Simulation summary

- clean m-HfO2(-111), C atom (bonded to H, 2 C and Zr; one of 5 alike) of intact adsorbed ZrCp(NMe2)3, surface concentration Γ = 0.76 nm⁻²: r2SCAN ΔSCF on r2SCAN+rVV10 geometries (remark: its lab check passed, but had no case like this) core-level C 1s binding energy (from the vacuum level of the adsorbate-free surface, calibrated to one measured line) 289.76 eV